According to r2SCAN+rVV10, C$_6$H$_{18}$CaN$_2$O$_7$ (space group C2/c, No. 15) has an electron effective mass m* of 5.40 mₑ.
At the r2SCAN+U level, PbCrF4 (space group I4/mcm) shows an electron effective mass m* of 0.63 mₑ.
According to r2SCAN+U+rVV10, WHCl$_6$ (space group P$\bar{1}$, No. 2) has an electron effective mass m* of 3.30 mₑ.
At the r2SCAN+U level, Mn$_2$SiO$_5$ (space group Pnnm, No. 58) shows an electron effective mass m* of 12.00 mₑ.
According to HSE06 + spin-orbit coupling, AgCd$_2$GaO$_4$ (silver cadmium gallium oxide) (space group I$\bar{4}$2m, No. 121) has an electron effective mass m* of 0.22 mₑ.
At the r²SCAN level, Mg$_2$Zn$_2$As$_3$ (magnesium zinc arsenide) (space group C2/m, No. 12) shows an electron effective mass m* of 0.22 mₑ.
At the r2SCAN+rVV10 level, C$_{36}$H$_{30}$I$_2$P$_2$Pd (space group P$\bar{1}$, No. 2) shows an electron effective mass m* of 3.80 mₑ.
At the r2SCAN+rVV10 level, C6H15Cl3N3P3 (space group P-1) shows an electron effective mass m* of 0.85 mₑ.
At the r2SCAN+rVV10 level, BiNpBr6 (space group C2/m) shows an electron effective mass m* of 0.83 mₑ.
According to r2SCAN+U, Ca$_2$TiVO$_6$ (calcium titanium vanadium oxide) (space group P2$_1$/c, No. 14) has an electron effective mass m* of 0.98 mₑ.
At the r²SCAN level, half-Heusler TaIrSn shows an electron effective mass m* of 0.32 mₑ.
At the r2SCAN+rVV10 level, RbLiNp$_2$Se$_4$ (rubidium lithium neptunium selenide) (space group Cmcm, No. 63) shows an electron effective mass m* of 0.18 mₑ.